Relaxed structures from a DFT study of a Si dangling bond (backed by three O) near the interface of nitrided SiO2 on Si0.75Ge0.25(110) strained to Si

They can include metastable forms and reference structures, such as a clean host or a free molecule. Learned potentials proposed many of the starting structures, and made any amorphous part.

A reaction's end (FGe24H4N8O68Si131, net moment 1 μB), relaxed in HSE06:
236
Lattice="10.8886 0 0 0 11.5491 0 -0.7137 -0.4219 31.6983" pbc="T T T"
Si 1.352 7.776 0.527
Si 2.514 5.642 0.688
Si 7.753 1.767 0.875
Si 7.959 5.508 0.931
Si 6.695 7.489 0.918
Si 2.815 9.542 0.894
Si 6.548 11.332 0.941
Si 7.966 9.448 1.042
Si 1.244 11.349 1.008
Si 2.341 1.888 1.081
Si 1.063 3.856 1.108
Si 6.51 3.694 1.158
Ge 10.797 7.604 2.621
Si 9.308 1.779 2.722
Si 3.775 5.722 2.746
Si 9.315 5.694 2.834
Si 3.787 1.745 2.937
Ge 5.307 7.532 2.872
Si 3.961 9.497 2.905
Si 9.351 9.511 2.912
Si 5.224 11.428 2.885
Si 10.714 11.419 2.899
Ge 5.099 3.745 3.016
Si 10.59 3.753 2.958
Si 7.947 1.806 4.684
Si 2.496 5.674 4.726
Si 1.132 7.565 4.73
Si 1.143 3.757 4.806
Si 6.627 3.752 4.844
Si 7.986 5.681 4.79
Ge 2.516 9.494 4.808
Si 6.586 11.459 4.794
Ge 2.467 1.783 4.89
Si 6.603 7.549 4.863
Ge 7.968 9.502 4.854
Si 1.091 11.408 4.861
Ge 9.281 1.786 6.69
Si 3.887 5.656 6.66
Si 9.325 5.696 6.717
Si 10.683 7.599 6.696
Ge 3.913 1.814 6.837
Si 5.287 3.764 6.763
Ge 10.7 3.758 6.77
Si 5.233 7.58 6.763
Si 3.901 9.507 6.768
Si 9.315 9.493 6.816
Si 5.281 11.408 6.764
Si 10.658 11.394 6.773
Ge 2.524 5.664 8.64
Si 1.142 7.611 8.642
Si 7.944 1.798 8.683
Si 1.159 3.712 8.733
Si 6.6 3.717 8.691
Ge 7.957 5.674 8.674
Si 6.568 7.611 8.707
Si 2.542 9.486 8.689
Si 7.963 9.502 8.736
Ge 1.154 11.428 8.717
Si 6.614 11.42 8.704
Si 2.523 1.826 8.774
Si 9.307 1.795 10.613
Si -0.186 3.685 10.647
Ge 5.231 3.738 10.643
Si 3.884 5.697 10.598
Si -0.166 7.637 10.616
Si 5.236 7.597 10.64
Si 3.845 9.472 10.646
Si -0.221 -0.118 10.673
Ge 5.225 -0.129 10.674
Si 3.836 1.809 10.706
Ge 9.372 5.668 10.656
Si 9.323 9.513 10.658
Si 7.946 1.796 12.534
Ge 2.486 5.677 12.528
Si 1.172 -0.125 12.574
Si 1.148 3.691 12.575
Si 6.599 3.694 12.588
Ge 7.939 5.667 12.634
Si 1.122 7.638 12.585
Si 6.552 7.603 12.583
Si 2.529 9.516 12.591
Ge 7.966 9.513 12.639
Si 6.585 -0.092 12.656
Si 2.526 1.785 12.656
Ge -0.172 -0.15 14.544
Ge 9.286 1.804 14.5
Si -0.235 3.749 14.46
Si 5.234 3.668 14.481
Ge 3.932 5.658 14.488
Si -0.219 7.6 14.53
Si 5.26 7.649 14.527
Si 3.901 9.56 14.515
Si 5.291 -0.115 14.64
Si 3.867 1.765 14.615
Si 9.341 5.672 14.567
Si 9.314 9.494 14.622
Si 1.11 3.728 16.344
Si 6.534 3.695 16.398
Si 2.498 5.599 16.367
Ge 1.276 7.624 16.399
Si 6.666 7.67 16.413
Si 2.586 9.601 16.449
Si 2.426 1.818 16.505
Ge 7.927 1.789 16.524
Ge 7.909 5.647 16.498
Si 1.11 -0.127 16.554
Si 8.073 9.522 16.628
Si 6.582 -0.197 16.666
Si 3.921 5.647 18.175
Si 5.217 7.571 18.204
Si 5.206 3.719 18.297
Si -0.158 3.784 18.285
Si 9.442 5.713 18.308
Si 3.743 1.787 18.442
Si 9.347 1.879 18.431
Si -0.009 7.521 18.367
Si 3.8 9.389 18.449
Si -0.245 -0.06 18.525
Si 5.071 -0.101 18.549
Si 9.48 9.397 18.59
O 0.949 3.985 19.505
O 6.326 4.008 19.506
O 3.197 5.86 19.638
O 2.743 8.916 19.638
H 8.496 1.938 19.651
O 5.954 7.465 19.668
O 0.719 0.24 19.822
O 9.069 5.94 19.921
N 0.653 7.11 19.973
O 8.624 9.059 19.963
O 5.622 0.407 20.071
N 3.158 1.418 20.101
Si 1.86 8.084 20.737
Si 1.662 1.057 20.84
Si 10.288 6.357 20.945
Si 4.615 1.293 21.037
Si 1.056 3.928 21.126
Si 5.997 4.043 21.099
Si 3.449 5.697 21.23
Si 5.919 7.144 21.244
O 4.953 2.849 21.314
O 0.903 2.356 21.479
N 5.192 5.556 21.516
Si 8.542 8.482 21.481
O 2.516 4.439 21.646
O 1.121 9.249 21.597
O 7.425 7.341 21.722
N -0.211 4.9 21.804
O 7.331 3.574 21.902
N 2.831 7.176 21.894
O 9.833 7.59 21.905
O 2.004 0.127 22.102
O 5.147 8.302 22.079
O 8.295 9.783 22.381
O 4.675 0.663 22.516
O 8.255 0.928 22.538
Si 1.722 10.232 22.722
Si 7.804 2.444 22.992
Si 3.814 8.137 22.978
O 3.095 9.555 23.247
Si 8.055 11.047 23.334
Si 10.021 4.516 23.361
O 9.172 3.13 23.556
O 9 5.686 23.841
Si 5.519 0.772 23.894
O 6.475 2.124 23.92
O 0.688 10.421 23.912
O 6.55 11.067 23.938
O 0.475 4.482 24.273
O 4.239 7.582 24.444
O 9.075 10.868 24.563
O 6.742 6.841 24.736
O 4.429 0.678 25.097
Si 8.173 6.194 25.136
Si -0.325 10.625 25.119
Si 5.318 6.998 25.502
O 0.778 6.811 25.624
Si 0.914 5.177 25.656
O 4.802 5.546 25.923
O 9.042 7.312 25.9
O 0.062 0.399 25.966
O 2.384 4.643 26.064
O -0.205 9.302 26.051
H 7.75 4.116 26.378
Si -0.361 7.728 26.374
Si 4.155 -0.054 26.516
O 5.008 10.147 26.534
O -0.252 4.734 26.69
F 7.758 3.258 26.753
Si 3.816 4.704 26.853
O 5.55 7.761 26.919
O 2.636 11.05 26.921
O 4.638 3.326 27.07
Si -0.415 0.788 27.461
O 8.993 0.14 27.61
O 4.714 0.853 27.714
O -0.394 2.359 27.738
Si 5.637 9.193 27.659
O 7.163 9.667 27.888
O -0.267 7.467 27.965
Si -0.185 3.915 28.067
Si 4.845 2.324 28.326
O 3.563 5.355 28.317
Si 1.922 10.722 28.354
O 0.634 0.119 28.505
O 1.515 9.179 28.612
Si 8.219 10.663 28.584
O 1.27 4.178 28.695
O 9.622 4.533 29.095
O 4.82 9.22 29.085
O 6.174 2.282 29.241
Si 0.702 7.887 29.185
O 3.631 2.729 29.298
O 9.353 9.734 29.258
Si 2.314 5.222 29.351
O 1.753 6.716 29.487
O 2.98 11.046 29.552
O 7.45 0.001 29.69
O 8.592 2.396 30.009
Si 7.258 1.527 30.199
Si 4.011 10.006 30.27
Si 9.132 3.84 30.465
H 2.683 0.984 30.725
N -0.092 8.039 30.72
Si 9.682 9.348 30.785
Si 3.42 3.105 30.852
N 2.638 4.651 30.936
O 8.087 4.811 31.223
O 4.991 10.874 31.21
O 3.128 9.074 31.269
N 2.604 1.735 31.402
O -0.516 3.506 31.418
H 5.089 7.116 31.424
O 4.856 3.344 31.525
O 8.297 8.935 31.476
O -0.562 10.664 31.488

A reaction's end (FGe24H4N8O68Si131, net moment 1 μB), relaxed in HSE06:
236
Lattice="10.8886 0 0 0 11.5491 0 -0.7137 -0.4219 31.6983" pbc="T T T"
H 5.427 7.361 0.24
Si 6.907 7.46 0.196
Si 1.357 7.785 0.52
Si 2.521 5.649 0.67
Si 7.75 1.767 0.86
Si 7.989 5.489 0.884
Si 2.83 9.541 0.896
Si 6.534 11.335 0.933
Si 7.931 9.434 1.008
Si 1.279 11.363 1.004
Si 2.394 1.888 1.115
Si 1.099 3.835 1.102
Si 6.517 3.703 1.152
Ge 10.793 7.607 2.612
Si 9.307 1.778 2.704
Si 3.792 5.735 2.728
Si 9.299 5.711 2.818
Si 10.578 3.765 2.924
Si 3.958 9.525 2.917
Si 9.303 9.48 2.903
Si 5.239 11.44 2.894
Si 10.683 11.396 2.861
Si 3.819 1.758 2.963
Ge 5.117 3.761 3.016
Ge 5.274 7.568 3.007
Si 7.954 1.812 4.676
Si 2.501 5.683 4.714
Si 1.131 7.572 4.721
Si 1.133 3.769 4.781
Si 6.636 3.761 4.845
Si 7.999 5.684 4.793
Ge 2.502 9.509 4.813
Si 1.063 11.413 4.835
Si 6.596 11.463 4.802
Ge 2.449 1.788 4.88
Si 6.629 7.556 4.931
Ge 7.978 9.51 4.877
Ge 9.281 1.795 6.686
Si 3.885 5.659 6.656
Si 9.332 5.701 6.72
Si 10.69 7.603 6.696
Ge 3.901 1.818 6.829
Si 5.283 3.766 6.758
Ge 10.706 3.764 6.762
Si 5.225 7.584 6.797
Si 3.898 9.515 6.767
Si 9.326 9.499 6.829
Si 5.278 11.417 6.763
Si 10.659 11.404 6.769
Ge 2.525 5.666 8.639
Si 1.146 7.615 8.642
Ge 1.155 -0.114 8.713
Si 7.942 1.804 8.679
Si 1.16 3.715 8.729
Si 6.596 3.721 8.688
Ge 7.955 5.677 8.672
Si 6.567 7.616 8.73
Si 2.543 9.492 8.69
Si 7.962 9.508 8.74
Si 6.612 11.426 8.703
Si 2.525 1.831 8.775
Si 9.305 1.798 10.61
Si -0.187 3.688 10.642
Ge 5.232 3.741 10.643
Si 3.883 5.699 10.599
Si -0.168 7.64 10.613
Si 3.845 9.476 10.647
Si -0.221 -0.114 10.668
Ge 5.225 -0.126 10.675
Si 3.837 1.812 10.707
Ge 9.37 5.671 10.655
Si 5.234 7.599 10.655
Si 9.323 9.517 10.66
Si 7.945 1.797 12.531
Ge 2.483 5.678 12.526
Si 1.17 -0.122 12.571
Si 1.146 3.692 12.571
Si 6.599 3.695 12.587
Ge 7.939 5.669 12.634
Si 1.12 7.639 12.583
Si 6.552 7.604 12.591
Si 2.526 9.519 12.589
Ge 7.965 9.515 12.64
Si 6.585 -0.09 12.656
Si 2.525 1.787 12.655
Ge -0.173 -0.149 14.542
Ge 9.284 1.804 14.498
Si -0.236 3.748 14.458
Si 5.232 3.668 14.479
Ge 3.93 5.657 14.486
Si -0.221 7.6 14.529
Si 5.256 7.65 14.53
Si 3.898 9.561 14.513
Si 5.289 -0.115 14.64
Si 3.865 1.766 14.614
Si 9.341 5.672 14.565
Si 9.313 9.495 14.622
Si 1.107 3.727 16.343
Si 6.531 3.694 16.397
Si 2.495 5.597 16.364
Ge 1.275 7.623 16.397
Si 6.665 7.669 16.411
Si 2.583 9.6 16.446
Si 2.424 1.817 16.504
Ge 7.924 1.788 16.522
Ge 7.906 5.646 16.495
Si 1.108 -0.128 16.552
Si 8.071 9.522 16.626
Si 6.579 -0.198 16.666
Si 3.918 5.643 18.172
Si 5.216 7.567 18.198
Si 5.203 3.717 18.297
Si -0.162 3.782 18.283
Si 9.438 5.711 18.304
Si 3.738 1.785 18.441
Si 9.343 1.877 18.428
Si -0.013 7.517 18.364
Si 3.799 9.385 18.444
Si -0.249 -0.062 18.522
Si 5.067 -0.103 18.55
Si 9.477 9.393 18.587
O 0.943 3.984 19.504
O 6.324 4.006 19.505
H 8.491 1.936 19.647
O 3.192 5.857 19.634
O 2.739 8.908 19.627
O 5.957 7.455 19.659
O 0.713 0.24 19.819
O 9.064 5.937 19.917
N 0.647 7.104 19.969
O 8.619 9.05 19.956
O 5.615 0.406 20.072
N 3.151 1.417 20.099
Si 1.856 8.078 20.729
Si 1.654 1.057 20.839
Si 10.282 6.353 20.943
Si 4.608 1.294 21.036
Si 1.047 3.927 21.126
Si 5.992 4.043 21.098
Si 3.443 5.695 21.227
Si 5.915 7.14 21.236
O 4.946 2.85 21.31
O 0.895 2.355 21.477
N 5.186 5.555 21.512
Si 8.535 8.474 21.474
O 2.509 4.438 21.644
O 1.116 9.249 21.579
O 7.419 7.332 21.717
N -0.221 4.898 21.803
O 7.323 3.571 21.905
N 2.826 7.175 21.888
O 9.828 7.588 21.902
O 1.99 0.127 22.102
O 5.14 8.306 22.058
O 8.281 9.778 22.367
O 4.665 0.671 22.517
O 8.238 0.921 22.524
Si 1.713 10.226 22.71
Si 7.802 2.438 22.989
Si 3.813 8.141 22.965
O 3.09 9.556 23.233
Si 8.04 11.04 23.32
Si 10.011 4.509 23.362
O 9.177 3.11 23.545
O 8.977 5.659 23.846
Si 5.513 0.772 23.893
O 6.48 2.116 23.93
O 0.671 10.393 23.895
O 6.536 11.06 23.928
O 0.47 4.478 24.268
O 4.247 7.593 24.429
O 9.059 10.861 24.549
O 6.749 6.849 24.735
O 4.428 0.684 25.099
Si 8.157 6.174 25.13
Si -0.343 10.598 25.101
Si 5.322 6.998 25.487
Si 0.931 5.175 25.643
O 0.79 6.808 25.615
O 0.053 0.368 25.949
O 4.791 5.549 25.891
O 9.044 7.251 25.91
O 2.397 4.626 26.045
O -0.237 9.276 26.032
F 7.836 4.942 26.061
Si -0.37 7.702 26.365
Si 4.161 -0.052 26.517
O 5.018 10.153 26.529
O -0.217 4.742 26.695
Si 3.829 4.701 26.833
O 5.53 7.756 26.912
O 2.642 11.053 26.92
O 4.665 3.328 27.063
Si -0.425 0.769 27.438
O 8.976 0.135 27.6
O 4.725 0.853 27.715
O -0.412 2.349 27.671
Si 5.634 9.185 27.651
O 7.169 9.636 27.875
Si -0.154 3.89 28.045
O -0.272 7.465 27.96
Si 4.864 2.327 28.32
O 3.57 5.348 28.3
Si 1.917 10.719 28.345
O 0.625 0.114 28.487
O 1.521 9.172 28.596
Si 8.21 10.646 28.573
O 1.303 4.127 28.68
O 9.658 4.468 29.096
O 4.814 9.236 29.077
O 6.22 2.298 29.203
Si 0.706 7.88 29.171
O 3.656 2.721 29.3
Si 2.321 5.203 29.331
O 9.355 9.74 29.254
O 1.737 6.689 29.463
O 2.963 11.051 29.55
O 7.41 -0.029 29.668
O 8.651 2.296 29.974
Si 7.27 1.504 30.177
Si 4.003 10.017 30.263
H 6.552 7.136 30.446
Si 9.219 3.723 30.456
H 2.689 0.988 30.732
N -0.072 8.057 30.712
Si 9.745 9.404 30.778
Si 3.433 3.106 30.85
N 2.644 4.649 30.922
O 4.971 10.894 31.206
O 8.2 4.654 31.271
O 3.134 9.073 31.264
N 2.633 1.735 31.417
O -0.4 3.365 31.362
O -0.437 10.728 31.402
O 4.87 3.361 31.515
O 8.402 9.07 31.567

A reaction's end (FGe24H3N8O68Si131), relaxed in HSE06:
235
Lattice="10.8886 0 0 0 11.5491 0 -0.7137 -0.4219 31.6983" pbc="T T T"
Si 1.355 7.776 0.526
Si 2.52 5.643 0.686
Si 7.755 1.77 0.874
Si 7.965 5.51 0.932
Si 6.7 7.49 0.916
Si 2.819 9.542 0.894
Si 6.551 11.334 0.939
Si 7.97 9.45 1.041
Si 1.25 11.351 1.007
Si 2.348 1.89 1.081
Si 1.07 3.857 1.107
Si 6.515 3.697 1.158
Ge 10.801 7.605 2.62
Si 9.314 1.78 2.719
Si 3.779 5.724 2.746
Si 9.32 5.695 2.834
Si 3.792 1.745 2.937
Ge 5.313 7.533 2.871
Si 3.965 9.498 2.904
Si 9.354 9.512 2.911
Si 5.229 11.429 2.885
Si 10.719 11.42 2.898
Ge 5.103 3.747 3.014
Si 10.595 3.755 2.957
Si 7.951 1.807 4.682
Si 2.5 5.675 4.726
Si 1.136 7.566 4.73
Si 1.147 3.758 4.806
Si 6.631 3.753 4.843
Si 7.99 5.682 4.79
Ge 2.521 9.495 4.807
Si 6.59 11.46 4.794
Ge 2.471 1.784 4.89
Si 6.608 7.551 4.863
Ge 7.972 9.503 4.854
Si 1.095 11.409 4.86
Ge 9.284 1.787 6.689
Si 3.891 5.657 6.66
Si 9.329 5.697 6.717
Si 10.687 7.6 6.696
Ge 3.916 1.815 6.837
Si 5.29 3.765 6.763
Ge 10.703 3.759 6.771
Si 5.237 7.581 6.762
Si 3.904 9.508 6.768
Si 9.319 9.494 6.816
Si 5.285 11.409 6.764
Si 10.662 11.395 6.773
Ge 2.527 5.665 8.64
Si 1.145 7.612 8.642
Si 7.947 1.799 8.682
Si 1.161 3.713 8.733
Si 6.603 3.718 8.691
Ge 7.96 5.674 8.674
Si 6.571 7.612 8.707
Si 2.546 9.487 8.689
Si 7.966 9.503 8.736
Ge 1.157 11.429 8.717
Si 6.617 11.421 8.705
Si 2.526 1.827 8.775
Si 9.308 1.796 10.613
Si -0.184 3.685 10.647
Ge 5.234 3.739 10.643
Si 3.886 5.697 10.599
Si -0.164 7.638 10.616
Si 5.238 7.597 10.639
Si 3.848 9.473 10.646
Si -0.219 -0.117 10.673
Ge 5.227 -0.129 10.675
Si 3.838 1.809 10.707
Ge 9.374 5.669 10.657
Si 9.326 9.514 10.658
Si 7.947 1.796 12.534
Ge 2.487 5.677 12.528
Si 1.173 -0.124 12.575
Si 1.149 3.692 12.576
Si 6.601 3.694 12.589
Ge 7.941 5.668 12.635
Si 1.123 7.638 12.586
Si 6.553 7.603 12.582
Si 2.53 9.517 12.59
Ge 7.967 9.514 12.639
Si 6.586 -0.092 12.657
Si 2.527 1.786 12.657
Ge -0.171 -0.15 14.545
Ge 9.286 1.804 14.501
Si -0.235 3.749 14.462
Si 5.235 3.669 14.482
Ge 3.932 5.658 14.489
Si -0.219 7.6 14.532
Si 5.26 7.649 14.525
Si 3.9 9.561 14.516
Si 5.291 -0.115 14.641
Si 3.867 1.766 14.617
Si 9.341 5.672 14.568
Si 9.314 9.495 14.623
Si 1.108 3.728 16.347
Si 6.533 3.695 16.4
Si 2.497 5.598 16.368
Ge 1.276 7.624 16.402
Si 6.664 7.67 16.411
Si 2.425 1.818 16.506
Ge 7.926 1.789 16.525
Ge 7.908 5.648 16.499
Si 2.586 9.6 16.45
Si 1.11 -0.129 16.556
Si 8.072 9.522 16.629
Si 6.581 -0.197 16.668
Si 3.919 5.646 18.177
Si 5.217 7.569 18.201
Si 5.204 3.719 18.3
Si -0.161 3.784 18.288
Si 9.439 5.713 18.31
Si 3.741 1.786 18.444
Si 9.345 1.877 18.432
Si -0.011 7.52 18.37
Si -0.246 -0.061 18.526
Si 3.799 9.387 18.451
Si 5.069 -0.101 18.552
Si 9.478 9.395 18.593
O 0.943 3.988 19.509
O 6.324 4.007 19.509
O 3.193 5.861 19.638
O 2.738 8.915 19.636
H 8.492 1.935 19.65
O 5.963 7.455 19.66
O 0.716 0.241 19.823
O 9.066 5.939 19.923
N 0.648 7.109 19.977
O 8.622 9.057 19.966
O 5.619 0.409 20.073
N 3.154 1.418 20.102
Si 1.855 8.084 20.738
Si 1.657 1.059 20.842
Si 10.284 6.355 20.95
Si 4.612 1.295 21.038
Si 1.049 3.93 21.131
Si 5.992 4.045 21.103
Si 3.444 5.7 21.231
Si 5.918 7.143 21.237
O 4.947 2.851 21.316
O 0.898 2.358 21.48
N 5.188 5.558 21.515
Si 8.539 8.478 21.483
O 2.51 4.442 21.648
O 1.116 9.252 21.594
O 7.421 7.338 21.723
N -0.219 4.899 21.81
O 7.323 3.575 21.911
N 2.828 7.179 21.895
O 9.829 7.588 21.909
O 1.994 0.131 22.107
O 5.142 8.31 22.056
O 8.29 9.779 22.382
O 4.673 0.667 22.518
O 8.238 0.925 22.529
Si 1.718 10.232 22.721
Si 7.801 2.441 22.994
Si 3.818 8.146 22.969
O 3.096 9.562 23.238
Si 8.047 11.046 23.33
Si 10.012 4.51 23.369
O 9.177 3.113 23.551
Si 5.516 0.771 23.897
O 6.479 2.118 23.935
O 8.983 5.662 23.856
O 0.687 10.41 23.915
O 6.544 11.062 23.939
O 0.471 4.477 24.276
O 4.256 7.602 24.433
O 9.071 10.88 24.557
O 6.752 6.845 24.738
O 4.425 0.679 25.098
Si 8.162 6.18 25.138
Si -0.334 10.616 25.116
Si 5.327 7.003 25.493
O 0.788 6.812 25.618
Si 0.926 5.177 25.651
O 4.783 5.562 25.904
O 9.045 7.263 25.916
O 0.06 0.386 25.969
O -0.233 9.287 26.042
O 2.391 4.628 26.058
F 7.842 4.951 26.074
Si -0.367 7.711 26.37
Si 4.152 -0.053 26.518
O 5.008 10.151 26.537
O -0.223 4.745 26.701
Si 3.824 4.708 26.843
O 5.551 7.763 26.915
O 2.634 11.053 26.925
O 4.661 3.336 27.066
Si -0.418 0.789 27.459
O 8.987 0.145 27.611
O 4.712 0.858 27.712
O -0.43 2.367 27.712
Si 5.637 9.191 27.658
O 7.163 9.667 27.889
O -0.264 7.467 27.963
Si -0.177 3.916 28.067
Si 4.85 2.33 28.321
O 3.561 5.349 28.31
Si 1.919 10.728 28.358
O 0.636 0.136 28.507
O 1.51 9.186 28.616
Si 8.218 10.662 28.586
O 1.275 4.152 28.712
O 9.626 4.53 29.093
O 4.819 9.22 29.084
O 6.199 2.291 29.209
Si 0.703 7.886 29.182
O 3.643 2.73 29.299
Si 2.317 5.215 29.348
O 9.356 9.739 29.258
O 1.75 6.708 29.48
O 2.98 11.049 29.555
O 7.449 0.002 29.691
O 8.599 2.395 30.007
Si 7.261 1.531 30.195
Si 4.012 10.007 30.269
Si 9.139 3.84 30.466
H 2.698 0.987 30.729
N -0.089 8.039 30.719
Si 9.688 9.35 30.783
Si 3.429 3.108 30.853
N 2.649 4.654 30.936
O 8.094 4.808 31.225
O 4.992 10.875 31.209
O 3.13 9.074 31.268
N 2.614 1.739 31.404
O -0.51 3.502 31.418
H 5.093 7.115 31.424
O 4.871 3.343 31.517
O 8.303 8.939 31.476
O -0.555 10.666 31.485
